DFT results

1. Ca2Pt3AlGe4 [P-4m2], neutral Pt-on-Ge antisite (site 3 of 3), 30-atom cell, from the pure elements: MACE-MPA-0 (machine-learned potential) formation energy -0.11 eV
2. Y₂Rh₃Au [No. 166], neutral yttrium-on-gold antisite, pure-element reservoirs, 24-atom supercell: HSE06 (remark: doubtful: it includes the strain energy of another functional's geometry) formation energy 0.66 eV
3. Cd₄HgS₃Te₂ [No. 8], neutral tellurium vacancy (site 1 of 2), pure-element reservoirs, 30-atom supercell: HSE06 formation energy 2.21 eV
4. PtPdSi [P4/nmm], neutral Pd vacancy, 24-atom cell, from the pure elements: MACE-MPA-0 (machine-learned potential) formation energy 1.48 eV
5. SrRhGe₃ [No. 107], neutral germanium-on-rhodium antisite, pure-element reservoirs, 25-atom supercell: LAK formation energy 2.05 eV
6. Ti₂Pd₂InSb [No. 43], neutral interstitial palladium, pure-element reservoirs, 24-atom supercell: PET-OMat-S (machine-learned potential) formation energy -0.03 eV
7. In₃AlP₃Sb [No. 6], neutral interstitial antimony, pure-element reservoirs, 32-atom supercell: r2SCAN formation energy 3.03 eV
8. Zr₂PdSb₃ [No. 115], neutral zirconium-on-antimony antisite (5-fold site), pure-element reservoirs, 24-atom supercell: LAK (remark: doubtful: it includes the strain energy of another functional's geometry) formation energy 2.31 eV
9. Pt₇Ni₅ [No. 10], neutral nickel-on-platinum antisite (next to 7 Ni and 5 Pt), 24-atom supercell, Pt-rich conditions: optPBE-vdW (remark: doubtful: it includes the strain energy of another functional's geometry) formation energy 0.11 eV
10. SrCuTeO₆ [No. 149], neutral interstitial tellurium, pure-element reservoirs, 27-atom supercell: HSE06 (remark: doubtful: it includes the strain energy of another functional's geometry) formation energy -7.83 eV
11. Mo₃Ru [No. 223], neutral molybdenum vacancy, 32-atom supercell, Ru-rich conditions: PET-OMat-S (machine-learned potential) formation energy 2.59 eV
12. Cd₃Zn₅S₅Se₃ [No. 1], neutral sulfur-on-selenium antisite (next to 3 Cd and 1 Zn), pure-element reservoirs, 32-atom supercell: r2SCAN formation energy -0.31 eV